DFT results

amorphous SiO2 with 4.1 OH per nm², (1-ethyl-1,4-cyclohexadiene)(ethylbenzene)ruthenium adsorbed on a full inhibitor layer of butylphosphonic acid (bound by BuPO3H2 + OH* → PC4H10O3* + H2O; 3.4 per nm²), less one molecule per cell,, 1.45 nm² cell by transition-state theory on r²SCAN+rVV10 (remark: not checked against measurements; one patch of a glass that a learned potential made; the slab has a lower form; with estimated vibrations) => Arrhenius activation energy of molecular desorption at 250 °C 0.83 eV, log10 A (s⁻¹), molecular desorption, 250 °C 19.1, log10 of the molecular desorption rate constant in s⁻¹ at 150 °C 9.2, log10 of the molecular desorption rate constant in s⁻¹ at 250 °C 11.1, log10 of the molecular desorption rate constant in s⁻¹ at 350 °C 12.3
step from cyclo[C(CC)CCC(CH)CHCH]* and O* (initial state) to cyclo[C(C)CCC(CC)CHCH]* and OH* (final state) on the Ru(10$\bar{1}$5) facet by RPBE//rev-vdW-DF2 (remark: not checked against measurements) => reaction energy E$_{rxn}$, non-interacting separate adsorbates 0.53 eV
monoclinic HfO$_{2}$ (space group #14), interstitial Mo (Mo$_{\mathrm{i}}$), M$_{tot}$ = 1 μ_B at q = +1, M$_{tot}$ = 0 μ_B at q = 0 by DD-r²SCAN (remark: the spin is unsure) => trap level E$_{t}$ − E$_{v}$ (+1/0) 5.00 eV, trap depth E$_{c}$ − E$_{t}$ (+1/0) 1.58 eV
clean TiN(100), surface N atom (bonded to 5 Ti, and to Si of the adsorbate; 0.2 Å above the adsorbate-free surface's top heavy atom) beside reacted SiMe3Cl (split into C3H9Si (on N and Ti) and Cl (on Ti)), coverage = 0.86/nm2 by r²SCAN+rVV10 (remark: other products may be lower) => minimum N–Ti bond length 2.24 Å, longest N–Ti bond 2.38 Å, r(N_surf–Si_ads) 1.76 Å
the reaction MoO2I2* → MoO2I* + I* on Si-terminated tetragonal MoSi2(112) by r²SCAN+rVV10//rev-vdW-DF2 (remark: the same calculation in rev-vdW-DF2 missed its lab check; the barrier may be too low, as DFT didn't follow the whole path) => energy of the activated complex relative to the reactant in the gas phase -3.58 eV
the reaction BBB* → B2* + B* on Si-terminated PtSi(011) (axes b < a < c) by optB88-vdW//rev-vdW-DF2 (remark: not checked against measurements) => reaction energy E$_{rxn}$, non-interacting separate adsorbates 1.12 eV
amorphous InGaZnO$_{4}$ with a low mass density of 5.53 g cm⁻³, In atom (bonded to 5 O; 3.67 Å from the defect) at interstitial H (charge -1; as H on metal; nearest metals In at 1.9 Å, In at 2.0 Å, In at 3.6 Å, In at 3.7 Å and In at 3.7 Å) by LAK on r²SCAN geometries (remark: such values missed their lab check, which had only other elements; a learned potential made the glass; usually not the lowest form at this charge) => ¹¹⁵In NQCC (C_Q) -138 MHz
reaction MnBr(CO)2⁺(g) → Mn(CO)2⁺(g) + Br(g) by ωB97M-V//ωB97X-D3(BJ) (remark: not checked against measurements) => fragmentation energy at 0 K 3.11 eV
post-reaction complex of the ligand exchange IrF$_{6}$ + Al(CH$_{3}$)$_{3}$ → Ir(CH$_{3}$)F$_{5}$ + Al(CH$_{3}$)$_{2}$F in the gas phase, total spin 3/2 by ωB97X-D3(BJ) => entropy change from the isolated reactants at 298 K and 1 bar -112.6 J/(mol K), d(F–Al) of the shorter extra bond linking the two reactants 1.77 Å, F–Al Mayer bond order (shorter extra bond linking the reactants) 0.72, length of the longer additional bond between the reactants (F-Al) 1.92 Å, MBO(F–Al) for the longer additional inter-reactant bond 0.47, total Hirshfeld charge of the reactant 1 fragment -0.51 e
SiMe3Cl adsorbed on fluorinated anatase TiO2(101), with 5.2 terminal F and 5.2 bridging F per nm², molecular adsorbate, areal density 0.86 nm⁻² by r²SCAN+rVV10 => nearest nonbonded approach of adsorbate Cl to surface Ti 4.06 Å, largest change in Si-Cl bond length on adsorption 0.012 Å
amorphous Al$_{2}$O$_{3}$ film surface with an areal OH density of 7.2/nm², reaction MoCl5 → MoCl4* + Cl* at a full inhibitor layer of (dimethylamino)dimethyl(octyl)silane (bound by SiMe2(nOct)(NMe2) + H* → SiC10H23* + C2H7N; 2.7 per nm²), less one molecule per cell,, A = 1.11 nm² per cell by rev-vdW-DF2//r²SCAN+rVV10 (remark: not checked against measurements; energies may be too low, as the slab itself rearranged; from a constrained structure, not a true saddle; one patch of a glass that a learned potential made; the slab has a lower form; the top may be a constrained point on the way into the layer) => apparent activation energy relative to the separated reactants -0.47 eV, ΔE‡ shift of the TS level by the inhibitor (inhibited − uninhibited, best site on each) 0.95 eV
gas-phase dissociative ionization e⁻ + NbMe4 → NbMe3 + CH3⁺ + 2 e⁻ by r²SCAN-D4//ωB97X-D3(BJ) (remark: not checked against measurements) => thermochemical threshold at 0 K 12.88 eV
Al + Tc system (two neutral atoms in free space), pair energy minus the sum of the isolated-atom energies, lowest state found by scalar-relativistic Hartree-Fock (remark: not checked against measurements) => pair potential V(r) at r = 0.2 Å 10273.4 eV, pair potential V(r) at r = 0.25 Å 6300.5 eV, pair potential V(r) at r = 0.3 Å 4115.1 eV, pair potential V(r) at r = 0.35 Å 2845.2 eV, pair potential V(r) at r = 0.4 Å 2052.5 eV, pair potential V(r) at r = 0.45 Å 1491.8 eV
H-terminated 4H-SiC(0001), reaction SiCl2(g) + H* → SiHCl2* (insertion in a surface bond) at a surface Si atom, A = 0.98 nm² per surface cell by ωB97M-V//r²SCAN+rVV10 with a CCSD(T) cluster correction (remark: not checked against measurements) => barrier height referenced to the adsorbed state 0.83 eV, TS energy vs. separated reactants 0.56 eV, reverse activation barrier E$_{a}$(rev) 1.83 eV, overall energy barrier (largest rise from any state to a later one) 0.83 eV
dimer-reconstructed Si(100)-(2×1) surface with each dimer atom capped by one F, etch step (*Ge)2SiF2 + F(g) → (*Ge)SiF3 + *Ge• (F• breaking the Si-Ge back bond, from the Si side; once the site has reacted with 1 F2; Ge in place of two of the site's Si neighbours), surface area of 1.18 nm² per cell by HSE06-D3(BJ)//r²SCAN+rVV10 (remark: not checked against measurements; the path was followed in a higher electronic state) => reaction energy from the separated reactants to the product -3.96 eV
ferroelectric orthorhombic ZrO$_{2}$, Gd-on-Zr substitution (Gd$_{\mathrm{Zr}}$) by HSE06 hybrid DFT (remark: not checked against measurements) => max. stable charge state q 1 e, q$_{min}$ (lowest stable charge state) -1 e
gas-phase reaction Ir(hfac)(C2H4)2 + H2 → IrH(C2H4)2 + Hhfac, hfac: hexafluoroacetylacetonato by transition-state theory on PBE0-D3(BJ) (remark: not checked against measurements; the saddle lies below the separated products; oxidative addition wasn't searched) => log10 k$_{eff}$ (s⁻¹) per molecule at 100 Pa co-reactant pressure and 200 °C -5.5, log10 k$_{eff}$ (s⁻¹) per molecule at 100 Pa co-reactant pressure and 300 °C -3.7, log10 k$_{eff}$ (s⁻¹) per molecule at 100 Pa co-reactant pressure and 400 °C -2.5
LuPdIn (space group #189), monocrystalline, zero surface specularity, mean over crystallographic orientations by RPBE + a Boltzmann size-effect model (remark: not checked against measurements; its bulk resistivity comes from a calculation that missed its lab check) => 295 K resistivity of a square nanowire, 5 nm × 5 nm cross-section 87.0 μΩ-cm, 295 K resistivity of a square nanowire, 10 nm × 10 nm cross-section 66.3 μΩ-cm, 295 K resistivity of a square nanowire, 20 nm × 20 nm cross-section 56.1 μΩ-cm, 295 K resistivity of a square nanowire, 50 nm × 50 nm cross-section 50.2 μΩ-cm
In$_{3}$AlAs$_{4}$ (space group #215), C-on-In substitution (C$_{\mathrm{In}}$), atomically ordered alloy by G0W0 from r²SCAN + r²SCAN+rVV10 relaxation energies (remark: spin-orbit coupling matters here, and is left out; not converged with the cell's size; not checked against measurements) => trap level E$_{t}$ − E$_{v}$ (+1/0) 1.17 eV
the transition state of the gas-phase reaction Al(CH3CH(CH3)O)(CH3)2 + Si(NH2)(OSiH3)3 → Al(CH3)2(NH2) + Si(OSiH3)3(OCH(CH3)2), singlet path, step 1 of 2; second reactant: a molecular model of an amino group on oxide; surface modeled: silicon oxynitride by ωB97X-D3(BJ) => imag. freq. (abs. value) 86 cm-1, total Hirshfeld charge of the reactant 1 fragment -0.11 e
saddle point for the gas-phase AlH(CH$_{3}$)$_{2}$ + SiH$_{2}$Cl$_{2}$ → AlH(SiHCl$_{2}$)(CH$_{3}$) + CH$_{4}$ silylation reaction, reaction path with 2S+1 = 1 by ωB97X-D3(BJ) => imag. freq. (abs. value) 1353 cm-1, r(Al–H) for the extra bond linking the two reactants 1.66 Å, Al-H Mayer bond order (extra bond between the reactants) 0.28, total Hirshfeld charge of the reactant 1 fragment 0.06 e
polar orthorhombic (Pca21) Hf0.5Zr0.5O2 with Sc on 6.25% of the cation sites and compensating vacancies on 1.56% of the O sites, (001) film at +3% biaxial strain, one quasi-random Hf15Zr15Sc2O63 cell, uniform polarization reversal with the polar and spacer layers swapping roles by r²SCAN+rVV10 (remark: not checked against measurements) => energy difference between the reversed and initial states at fixed dopant positions 1.9 meV per formula unit, ferroelectric polarization P$_{s}$ along c, half of the total reversal 2P_s 37.8 μC/cm2
interstitial B at the Σ3 (111)[1-10] symmetric tilt grain boundary in fluorite NiSi2, one impurity atom per 0.88 nm² by r2SCAN meta-GGA (remark: not checked against measurements) => lowest segregation energy relative to an interstitial site in bulk NiSi$_{2}$ (negative = favored) -3.49 eV
amorphous indium gallium zinc oxide with an atomic ratio of In:Ga:Zn = 4:2:3, Zn atom (bonded to 4 O; to 5 O without the defect; 3.47 Å from the defect) at an O vacancy holding two H (charge 0; as two H on metals; the missing O was bonded to 4 In; nearest metals In at 2.1 Å, In at 2.2 Å, In at 2.6 Å, In at 2.6 Å and In at 3.3 Å) by LAK on r²SCAN geometries (remark: such values missed their lab check; a learned potential made the glass; the sign means little, as η is near 1) => C_Q (e²qQ/h) of ⁶⁷Zn 16.8 MHz